DFT results

compound	symmetry	case	method	calculated direct gap E$_g$,dir [eV]
(100)-oriented Mg1 O2 Pb1 surface	P4/nmm, No. 129	film 9.6 angstroms in thickness	LAK	1.547
AlNbO4	P21	-	DFT (r2SCAN)	3.167